DFT results

Q: What does DFT-r2SCAN give for CdIn2SiO6 (R3) (+1.5% biaxial strain in the (0001) plane) (remark: without LO-TO splitting)?
A: The highest zone-center phonon is 683 cm-1.

Q: What does DFT-r2SCAN give for beta-tin (+1.6% (100) biaxial strain, out-of-plane dimension fixed)?
A: The density of states within about 0.2 eV of the Fermi level is 0.461 states/eV per atom, the mean Fermi velocity is 12.82 10⁵ m/s, the energy relative to the unstrained cell is 5.130 meV/atom and the mean in-plane stress, positive in tension is 1.820 GPa.

Task: estimate the DFT-PBEsol result for Mg5Co (P4/mmm) (remark: without LO-TO splitting).
Answer: highest zone-center phonon 314 cm-1

Q: What does DFT-PBEsol give for TiAlN2 (P4/mmm)?
A: The bulk modulus is 274 GPa.

Q: What does DFT-PBEsol give for In$_5$NP$_4$ (#82)?
A: The shear modulus (Hill average) is 34.36 GPa, the Young's modulus (Hill average) is 89.62 GPa, the elastic constant C11 is 114.1 GPa, the elastic constant C12 is 52.16 GPa and the elastic constant C13 is 61.87 GPa.

Task: estimate the DFT-PBEsol result for MgZn$_2$Hg$_3$Se$_4$Te$_2$ (#8).
Answer: volume 27.9 Å³/atom

Task: estimate the OFR2 result for TiRhCu$_2$ (#139).
Answer: density of states within about 0.2 eV of the Fermi level 0.416 states/eV per atom and mean Fermi velocity 3.933 10⁵ m/s

Q: What does r²SCAN+D3(BJ) give for MgAu$_2$F$_8$ (#12)?
A: The shortest distance from Au to its first shell of neighbours is 1.911 Å and the longest distance from Au to its first shell of neighbours is 1.950 Å.

Task: estimate the HISS result for chromium monogermanide (#198) (+1% isotropic strain within the (001) plane).
Answer: computed band gap 0.00 eV

Task: estimate the BEEF-vdW result for HfZrIn (#194).
Answer: volume 22.3 Å³/atom

Task: estimate the DFT-HSE06 result for cristobalite-type PNO (#24) (uniaxial [100] strain of -0.8%).
Answer: computed smallest direct gap 7.232 eV

Task: estimate the DFT-PBEsol result for Be$_4$SeO$_3$ (#215).
Answer: shear modulus (Hill average) 101.7 GPa, Young's modulus (Hill average) 250.1 GPa, highest zone-centre vibration of the computed cell 935.2 cm⁻¹, energy of mixing from BeSe and BeO in the F-43m structure 416.6 meV/atom, Poisson's ratio (Hill average) 0.229 and longitudinal speed of sound in a polycrystal 8.847 km/s